First-principles data

compound, space group, system, method, result
Ag3CuS2, "I41/a, tetragonal", -1.6% equibiaxial strain in (001), mTASK, hole effective mass (harmonic mean over directions) 0.690 mₑ
Ti8NiCd3, "P4/mmm, tetragonal", -, PBEsol, atomic volume 17 A^3/atom
Ca2AgCuAs2, "P-6m2, hexagonal", -, r²SCAN, atomic volume 21 A^3/atom
LaNiPd3In, "R3m, rhombohedral", -, PBEsol, atomic volume 17 A^3/atom